Formula & Symmetry & Case & Functional & Energy of substitution [eV] \\
\hline
cubic AlN & Fm$\bar{3}$m & Se at the N position (SeN), 1 in 16 & DFT-PBEsol & 8.66 \\